tetragonal Pd6PtFe in P4/mmm, No. 123 was studied in DFT-LDA, where its net magnetization equals 0.6 μ_B/atom.